## TaAl2 (P6222)
DFT (r2SCAN) results
DOS near E_F (about ±0.2 eV): 0.598 states/eV per atom

## delta1-MoN, +1% uniaxial strain along [1-100]
DFT-PBE results
DOS near E_F (about ±0.2 eV): 0.563 states/eV per atom
mean magnitude of the group velocity on the Fermi surface: 6.073 10⁵ m/s
strain energy per atom: 1.580 meV atom⁻¹
uniaxial stress (+ tensile, − compressive): 5.080 GPa

## Co2InSb (P21), +1.5% uniaxial strain along [001], other dimensions held
DFT (LDA) results
remark: doubtful: the average over energy may be far from the value at the Fermi level itself, and can even change the other way
DOS near E_F (about ±0.2 eV): 0.648 states/eV per atom

## CSnTiV (P3m1)
DFT-PBE results
DOS near E_F (about ±0.2 eV): 0.882 states/eV per atom
mean magnitude of the group velocity on the Fermi surface: 1.858 10⁵ m/s

## CoH3Pb (Cmcm), at 4 GPa
DFT-PBE results
DOS near E_F (about ±0.2 eV): 0.412 states/eV per atom

## In2S (Pn-3m)
r2SCAN+D3(BJ) results
DOS near E_F (about ±0.2 eV): 0.924 states/eV per atom

## Li2AuAgSn2 (P-6m2), +1% biaxial strain in the (0001) plane
DFT-PBE results
DOS near E_F (about ±0.2 eV): 0.263 states/eV per atom

## Ga2LaNi (Cmmm), +3.6% uniaxial strain along [010]
DFT (r2SCAN) results
DOS near E_F (about ±0.2 eV): 0.620 states/eV per atom